Computed values

r²SCAN's bands fitted to HSE06's (without spin-orbit coupling) predicts that trigonal YCuTe2 (space group P3m1, #156) (temperature: 900, bands: hse06, doping: 19) has a band gap of the bands used, in HSE06, negative for an overlap of 1.30 eV.
r²SCAN's bands fitted to HSE06's (without spin-orbit coupling) gives pyrite-type magnesium ditelluride (temperature: 600, bands: hse06, doping: 21) a band gap of the bands used, in HSE06, negative for an overlap of 1.87 eV.